According to DFT-PBEsol, Zr₂Si₄CGe₅ [P3m1, no. 156] has a density of 4.799 g/cm³, a mean distance to the nearest neighbour of 2.309 Å, a lattice constant a of 3.491 Å, a lattice constant c of 21.96 Å and a mean distance from the Zr site to its first shell of neighbours of 2.656 Å.
At the DFT-PBEsol level, the Mn-Co compound Mn₇Co [Cmmm, no. 65] shows a density of 8.507 g/cm³, a mean distance to the nearest neighbour of 2.406 Å, a lattice constant a of 5.643 Å, a lattice constant b of 7.830 Å, a lattice constant c of 3.918 Å and a mean distance from the Mn site to its 8 nearest neighbours of 2.415 Å.